DFT results

HSE06 gives Ga6N2P3Sb (space group Pm) (remark: doubtful: it includes the strain energy of another functional's geometry) a formation energy per atom of -0.22 eV atom⁻¹.

r2SCAN predicts that NbO2 (space group I41/amd) (+3% biaxial strain in the (001) plane) has a unit-cell edge length a of 4.133 angstrom, a c-axis lattice parameter of 8.718 angstrom, a density of 5.571 g/cm3, a mean nearest-neighbour distance of 2.067 angstrom, a distance from niobium to the closest atom in its first coordination shell of 2.067 angstrom and a first-shell Nb bond distance (max.) of 2.121 angstrom. In the lab, unstrained NbO2 (tetragonal, I41/a) shows a density of 5.9 g/cm³ (theoretical density).